First-principles data

formula & case & theory & remark & Al 2p3/2 BE shift from the substrate signal [eV] & Al 2p3/2 CLS in the initial-state approximation, relative to the substrate peak [eV] & final-state relaxation term in BE(Al 2p3/2) − BE(substrate Al 2p3/2) [eV] \\
\hline
bare, unpassivated (0001) surface of the α polymorph of Al2O3 & surface Al atom (bonded to 3 O, and to C of the adsorbate; 0.6 Å above the adsorbate-free surface's top heavy atom) beside reacted AlHMe2 (split into CH3Al (on O), H (on Al) and CH3 (on Al)), adsorbed at an areal density of 0.73/nm² & r²SCAN ΔSCF on r²SCAN+rVV10 geometries & its lab check passed, but had no case like this; other products may be lower & -1.14 & -1.44 & 0.30 \\